* densified vitreous SiO₂, one Cl2 molecule, at the transition state in the bottleneck of one simulation cell, within a ring of 9 Si and 9 O, centered 1.83 Å from the nearest atom of the unperturbed glass, shortest contact Cl···O 2.48 Å: r2SCAN+rVV10 (remark: the glass is a bond-switching model; for the intact gas, which may also react with the glass) largest harmonic wavenumber of the guest species with the host immobilized 520 cm^-1, 2nd highest guest harmonic frequency in the frozen-host approximation 300 cm^-1, 3rd highest harmonic frequency of the guest (host atoms fixed) 260 cm^-1, harmonic vibrational frequency of the guest's 4th highest mode with the glass atoms frozen 200 cm^-1, harmonic vibrational frequency of the guest's 5th highest mode with the glass atoms frozen 190 cm^-1